Task: estimate the WC result for P(S)⁰ in orthorhombic PdNaPS₄ (Fmmm, no. 69) (28-atom cell).
Answer: total spin magnetic moment of the cell 1 μ_B and maximum local spin moment 0.522 μ_B

Task: estimate the DFT (LDA) result for Pt(Al) in double perovskite TaAlSr₂O₆ (1 in 4) (remark: doubtful).
Answer: total spin magnetic moment of the cell 0.407 μ_B and maximum local spin moment 0.231 μ_B

Task: estimate the DFT (LDA) result for Liᵢ⁰ in trigonal IrRbPoO₆ (P312, no. 149) (27-atom cell).
Answer: total spin magnetic moment of the cell 5 μ_B and maximum local spin moment 0.819 μ_B

Q: What does DFT-r2SCAN give for Ag(Ga) in rhombohedral GaLaO₃ (1 in 8)?
A: The total spin magnetic moment of the cell is 2 μ_B and the maximum local spin moment is 0.783 μ_B.

Q: What does DFT-HSE06 give for V(Al)⁰ (site 1 of 2) in rhombohedral ordered Sc₀.₄Ga₀.₂Al₀.₄N (R3m, no. 160) (40-atom cell) (remark: doubtful)?
A: The total spin magnetic moment of the cell is 0.500 μ_B and the maximum local spin moment is 0.378 μ_B.

Task: estimate the DFT-HSE06 result for In(Ge) in tetragonal GaMnGe (P4/nmm, no. 129) (1 in 8) (remark: doubtful).
Answer: total spin magnetic moment of the cell 29.59 μ_B

Task: estimate the B1WC result for Hf(Ta) (site 2 of 2) in triclinic TaBiO₄ (1 in 4) (remark: doubtful).
Answer: total spin magnetic moment of the cell 0.500 μ_B and maximum local spin moment 0.105 μ_B

Q: What does LC-ωPBE give for Sc substituting for Ba in BaSrHfZrO6 (P21) (1 in 4)?
A: The total spin magnetic moment of the cell is 1 μ_B and the maximum local spin moment is 0.703 μ_B.